DFT results

r2SCAN meta-GGA run on YNi₆Zn₆ [Immm, #71] finished: enthalpy of formation = -0.29 eV per atom
r2SCAN meta-GGA run on Ba₃P₄ [Fdd2, #43] finished: bulk modulus = 37 GPa
r2SCAN meta-GGA run on CaLa3Pt2 [Pmc21] finished: energy released on N₂ uptake = 5.88 eV per molecule, N₂ uptake by weight in the first reaction step = 0.7 %
HSE06 hybrid DFT run on Ca₆N₃ClF₂ [P3̄m1, #164] finished: calculated Eg (direct) = 3.22 eV
r2SCAN meta-GGA run on La2MgTiO6 [P21/c] finished: bulk modulus = 158 GPa
HSE06 hybrid DFT run on MgBeTe2 [I-42d] finished: calculated Eg (direct) = 2.90 eV
HSE06 hybrid DFT run on Be(OH)2 [P212121] finished: calculated E_gap = 7.54 eV
HSE06 hybrid DFT run on Sb₂TeBr [R3̄m, #166] (remark: without spin-orbit coupling) finished: calculated E_gap = 0.28 eV
r2SCAN meta-GGA run on ScWTc₂ [Fm3̄m, #225] finished: atomic volume = 15.6 Å³/atom
r2SCAN meta-GGA run on monoclinic Ga₂S₃ finished: shear modulus μ = 27 GPa, Young's modulus = 65 GPa
r2SCAN meta-GGA run on AgCuZnGeTe₄ [I4̄, #82] finished: mass per unit volume = 5.90 g cm⁻³, energy above the convex hull of competing phases = 24 meV per atom, cohesive energy Ec = 2.86 eV per atom
r2SCAN meta-GGA run on TiSi2-type TiGe₂ finished: mass per unit volume = 6.76 g cm⁻³, energy above the convex hull of competing phases = 48 meV per atom, cohesive energy Ec = 4.54 eV per atom, electronic DOS g(EF) = 0.33 per eV per atom; vs observed: density = 6.69 g/cm³ (TiSi2 type, X-ray)
r2SCAN meta-GGA run on MnCo3Si4 [R3], (10-11) surface finished: surface energy = 1.94 J/m2
HSE06 hybrid DFT run on ErMoB4 [Pbam] (remark: 4f levels left out) finished: calculated Eg (direct) = 0.65 eV, calculated Eg (with SOC) = 0.53 eV
DD-r²SCANH with spin-orbit coupling run on La₃Al₅O₁₂ [Ia3̄d, #230] finished: calculated E_gap = 6.53 eV
r2SCAN meta-GGA run on Mn₃Co₂ [P4₁32, #213] finished: mass per unit volume = 7.25 g cm⁻³, energy above the convex hull of competing phases = 178 meV per atom, cohesive energy Ec = 3.86 eV per atom, electronic DOS g(EF) = 0.56 per eV per atom
r2SCAN meta-GGA run on ordered ZnSe₀.₈S₀.₂ [I4̄, #82] finished: atomic volume = 22.1 Å³/atom
r2SCAN meta-GGA run on FeCoB₂ [Pmn2₁, #31] finished: net magnetic moment μ = 0.33 μ_B/atom
r²SCAN+rVV10 run on K₃Au₃As₂ [R3̄m, #166] finished: bulk modulus = 29 GPa
r2SCAN meta-GGA run on BaPt₂Pb₂ [P2₁/m, #11] finished: mass per unit volume = 11.99 g cm⁻³, energy above the convex hull of competing phases = -44 meV per atom, cohesive energy Ec = 4.45 eV per atom, electronic DOS g(EF) = 0.40 per eV per atom
HSE06 hybrid DFT run on MgAlCrO₄ spinel [Imma, #74] finished: atomic volume = 9.9 Å³/atom
r2SCAN meta-GGA run on Y₂Hf₂N₃ [R3̄m, #166] (remark: the magnetic order is undecided) finished: net magnetic moment μ = 0.07 μ_B/atom
r2SCAN meta-GGA run on Ba₂YFe₃O₈ [P4/mmm, #123] finished: enthalpy of formation = -2.54 eV per atom
r²SCAN+U+rVV10 run on Fe₂(C₂O₄)(HPO₄)₂·2H₂O [P1̄, #2] finished: mass per unit volume = 2.70 g cm⁻³, energy above the convex hull of competing phases = 31 meV per atom